rev-vdW-DF2 run on Cr2Rh (space group Fd-3m) finished: average DOS within approximately ±0.4 eV of the Fermi level = 0.893 states/eV per atom
r2SCAN+rVV10 run on W9NiSi6 (space group C2), Si_{W}[0] (15-fold site), 32-atom host supercell finished: average DOS within approximately ±0.4 eV of the Fermi level = 0.465 states/eV per atom
r2SCAN+SOC run on YCuP (space group I41md), Ca_{Y}, 1 of 10 replaced finished: average DOS within approximately ±0.4 eV of the Fermi level = 0.372 states/eV per atom
hybrid DFT (HSE06) run on NiAl2O4 (nickel(II) aluminate) (space group I41/amd), As_{Al}, 1 of 8 replaced finished: average DOS within approximately ±0.4 eV of the Fermi level = 0.000 states/eV per atom, total magnetic moment per cell = 8 μB, largest single-site spin moment (m_max) = 1.726 μB
vdW-DF2 run on Ba3ScTi2O9 (space group P-3m1) (remark: doubtful: a missing or small moment may come from starting with too little spin, or none) finished: average DOS within approximately ±0.4 eV of the Fermi level = 0.553 states/eV per atom, largest single-site spin moment (m_max) = 0.000 μB
DFT (LDA) run on TiMo3STe7 (space group Pm), V_{Te}[0] (site 7 of 7), 24-atom host supercell finished: average DOS within approximately ±0.4 eV of the Fermi level = 0.557 states/eV per atom
r2SCAN+D3(BJ)-ATM+SOC run on PtBiSb (space group P213), neutral Pt-on-Bi antisite, 24-atom cell finished: average DOS within approximately ±0.4 eV of the Fermi level = 0.329 states/eV per atom
HSE12s run on Ti2MoAu (space group Fm-3m), V_{Au}[0], 32-atom host supercell finished: average DOS within approximately ±0.4 eV of the Fermi level = 0.576 states/eV per atom
r2SCAN+rVV10 run on Ru3IrCu2Al6 (space group P4/mmm), neutral Ru vacancy (14-fold site), 48-atom cell finished: average DOS within approximately ±0.4 eV of the Fermi level = 0.414 states/eV per atom
DFT (LDA) run on ZrTi3Mo4Ge4 (space group Pm) finished: average DOS within approximately ±0.4 eV of the Fermi level = 0.554 states/eV per atom
hybrid DFT (HSE06) run on Ti2TaNbC4 (space group Pmmm), V_{C}[0] (next to 2 Nb, 2 Ta and 2 Ti), 32-atom host supercell finished: average DOS within approximately ±0.4 eV of the Fermi level = 0.239 states/eV per atom
DFT (r2SCAN) run on Nb5MoSn2 (space group P-4m2), neutral Sn vacancy, 32-atom cell finished: average DOS within approximately ±0.4 eV of the Fermi level = 0.983 states/eV per atom
DFT (PBEsol) run on Sc2ZnAl3 (space group P63/mmc), Sn_{Zn}, 1 of 6 replaced finished: average DOS within approximately ±0.4 eV of the Fermi level = 0.661 states/eV per atom
hybrid DFT (HSE06) run on Ta5Ni4P4 (space group P-1), Co_{Ni}, 1 of 8 replaced finished: average DOS within approximately ±0.4 eV of the Fermi level = 0.281 states/eV per atom
DFT (PBEsol) run on AlB2-type yttrium disilicide, Sc_{Y}, 1 of 8 replaced finished: average DOS within approximately ±0.4 eV of the Fermi level = 0.521 states/eV per atom
BEEF-vdW run on Rh2InSi (space group P4/mmm), Sn_{In}, 1 of 8 replaced finished: average DOS within approximately ±0.4 eV of the Fermi level = 0.365 states/eV per atom
DFT (LDA) run on PtAg4 (space group R-3m), Zn substituting for Ag (next to 12 Ag), 1 in 28 finished: average DOS within approximately ±0.4 eV of the Fermi level = 0.342 states/eV per atom
hybrid DFT (HSE06) run on CoGa4Al (space group I4/mcm), Pb_{Al}, 1 of 4 replaced finished: average DOS within approximately ±0.4 eV of the Fermi level = 0.256 states/eV per atom
hybrid DFT (HSE06) run on Pd3NiSi4 (space group Pm), V_{Ni}[0], 32-atom host supercell finished: average DOS within approximately ±0.4 eV of the Fermi level = 0.228 states/eV per atom
DFT (r2SCAN) run on Ni2In3 (space group P-3m1), Zr_{In} (11-fold site), 1 of 27 replaced finished: average DOS within approximately ±0.4 eV of the Fermi level = 0.344 states/eV per atom
GAM run on Mg2InGa (space group P4/mmm), neutral Ga vacancy, 32-atom cell finished: average DOS within approximately ±0.4 eV of the Fermi level = 0.405 states/eV per atom
hybrid DFT (HSE06) run on Sr3Ag2 (space group R-3) finished: average DOS within approximately ±0.4 eV of the Fermi level = 0.628 states/eV per atom
rVV10 run on Pt4SSe5Te2 (space group P1), Pt_{Te}[0] (site 1 of 2), 24-atom host supercell finished: average DOS within approximately ±0.4 eV of the Fermi level = 0.297 states/eV per atom
BEEF-vdW run on Pt5Cu7 (space group C2/m) finished: average DOS within approximately ±0.4 eV of the Fermi level = 0.627 states/eV per atom
hybrid DFT (HSE06) run on Au3Sb2 (space group P21/c), Sb_{i}[0], 30-atom host supercell (remark: doubtful: the cell, or its vacuum, may be too small for this result) finished: average DOS within approximately ±0.4 eV of the Fermi level = 0.342 states/eV per atom
DFT (PBEsol) run on FeNi5 (space group Amm2), neutral Fe-on-Ni antisite (site 3 of 5), 36-atom cell finished: average DOS within approximately ±0.4 eV of the Fermi level = 1.118 states/eV per atom, spin polarization near EF = -57.14 %, total magnetic moment per cell = 36.51 μB, largest single-site spin moment (m_max) = 2.666 μB
DFT (r2SCAN) run on Ag5Al (space group Pmmn), Si_{Al}, 1 of 4 replaced finished: average DOS within approximately ±0.4 eV of the Fermi level = 0.277 states/eV per atom
r2SCAN+SOC run on BaPdP (space group P-6m2), Pd_{P}[0], 24-atom host supercell (remark: doubtful) finished: average DOS within approximately ±0.4 eV of the Fermi level = 0.485 states/eV per atom
r2SCAN-L run on V3Ag2SbS6 (space group P31m), Cl_{S} (3-fold site), 1 of 18 replaced finished: average DOS within approximately ±0.4 eV of the Fermi level = 0.557 states/eV per atom
TPSS run on cubic Pt3Al, Ti_{Pt}, x_Ti = 4.17% finished: average DOS within approximately ±0.4 eV of the Fermi level = 0.462 states/eV per atom
HSE03 run on D03 Mg3Y (space group Fm-3m) finished: average DOS within approximately ±0.4 eV of the Fermi level = 0.409 states/eV per atom
DFT (r2SCAN) run on MnGaGe (space group P4/nmm) finished: average DOS within approximately ±0.4 eV of the Fermi level = 0.421 states/eV per atom, spin polarization near EF = 23.22 %, largest single-site spin moment (m_max) = 2.662 μB [measured: ordered moment 1.66 μB (Cu2Sb type, for Mn, M(I) site)]